SiO2 (amorphous, dried, strained exposed Si, 1.4 free OH/nm²), reaction [C4H9S]* + MoO2Cl2 → Cl* + [C4H9S]MoO2Cl at a full inhibitor layer of butanethiol (bound by BuSH → C4H9S* + H*; 0.7 per nm²), 1.45 nm² cell by r2SCAN+rVV10 (remark: not checked against measurements; one patch of a glass that a learned potential made; the slab has a lower form) => transition-state energy (relative to the separated reactants) 0.31 eV, activation barrier (from the adsorbed state) 1.04 eV, reaction energy (from the separated reactants to the adsorbed products) -0.63 eV, reaction energy (from the separated reactants to the separated products) 0.18 eV